DFT results

According to DFT (LDA), rutile-structured TiO₂ ((101) film at +3% biaxial strain, space group P1, the ideal rutile cell's axes, single domain at 0 K and fixed strain) (remark: the same calculation in r2SCAN+rVV10 missed its lab check; undoped rutile TiO2 comes out much too soft) has a lowest principal static permittivity of 119, a middle principal static permittivity of 174 and a highest principal static permittivity of 570.